DFT results

Rb2U3O8(TeO3)2 [P-1]
functional: r²SCAN
stiffness matrix element C11: 123 GPa
stiffness matrix element C12: 19.0 GPa
stiffness matrix element C13: 18.7 GPa
stiffness matrix element C22: 38.2 GPa
stiffness matrix element C23: 23.8 GPa
stiffness matrix element C33: 46.5 GPa

Ni5Sb(PO4)6 [R3]
functional: r2SCAN+U
stiffness matrix element C15: 0.2 GPa